With optB88-vdW//rev-vdW-DF2, we obtain for the dissociation of adsorbed C2H4 into adsorbed CH2CH and H on CH3C-precovered Ir(111) (3.9 CH3C per nm²) (in-plane cell area 1.03 nm²) (remark: not checked against measurements) a ΔE_rxn (species adsorbed separately) of -0.05 eV.
Calculations on an O atom (bonded to 1 In, 1 Ga and 1 Zn; 2.71 Å from the defect) at interstitial H (charge -1; as a hydroxyl; nearest metals Zn at 2.3 Å, Zn at 2.3 Å, Zn at 2.5 Å, In at 2.7 Å and In at 3.1 Å) in amorphous indium gallium zinc oxide with an atomic ratio of In:Ga:Zn = 4:2:3 with HSE06 on r2SCAN geometries (remark: such values missed their lab check; a learned potential made the glass; it may ionize in a larger cell; metals trap two of the electrons, and in HSE06 such forms are almost never as stable as charge +1) yield a ¹⁷O quadrupolar coupling constant C_Q of 4.94 MHz.
Calculations on the Be_Si defect in Si (charge -1, C3v but nearly Td symmetry) with HSE06 at r2SCAN's lattice yield a mean Be–Si distance over 3 neighbors of the defect Be atom in a 64-site cell of 2.211 Å.
Calculations on Mn2(CO)10 on hydroxylated α-cristobalite SiO2(101) with 4.9 Q3 silanols per nm² (non-dissociative adsorption, θ = 0.61 nm⁻²) with r2SCAN+rVV10 yield an adsorbate charge state from Bader charge analysis (net charge, electron gain negative) of -0.01 e and a vacuum level shift ΔE_vac due to adsorption of -0.16 eV.
Calculations on the coherent Rh(111)/Ru(0001) interface doped with C (solute coverage 1 atom per 0.75 nm², 1:1 coincidence cell, 0° rotation, Ru strained -0.6% and -0.6%) with RPBE (remark: the same calculation in r2SCAN missed its lab check; an idealized interface, with no sites tried inside the Ru; the conductor would break within itself first) yield a free-surface minus interface segregation energy per solute atom (Rice-Wang, negative = embrittling), with the solute on the Rh fracture surface of -0.55 eV.
Calculations on the reaction O-[C6H11]* + MoCl5 → O-MoCl4* + [C6H11]Cl at a full inhibitor layer of 3-hexyne (bound by hexyne + H* → C6H11*; 2.7 per nm²) on Mo native oxide, modeled as a-MoO3 with 4.1 OH/nm² (in-plane cell area 1.46 nm², pressure of the gas 10 Pa) with transition-state theory on HSE06-D3(BJ)//r2SCAN+rVV10 (remark: not checked against measurements; a structure isn't fully relaxed; from a constrained structure, not a true saddle; one patch of a glass that a learned potential made; with estimated vibrations) yield a lg(k/s⁻¹) for the reaction starting from the adsorbed state, 400 °C of -7.9.
With B2GP-PLYP-D3(BJ)//ωB97X-D3(BJ), we obtain for the gas-phase dissociative ionization e⁻ + MoCpMe2 → MoMe2⁺ + Cp + 2 e⁻ (remark: not checked against measurements; a ground state's spin is unsure) a minimum energy thermochemically required for the reaction at 0 K of 10.83 eV.
With B2GP-PLYP-D3(BJ)//ωB97X-D3(BJ), we obtain for the gas-phase dissociative electron attachment e⁻ + GaMeF → GaMe + F⁻ (remark: not checked against measurements) a minimum energy thermochemically required for the reaction at 0 K of 0.70 eV.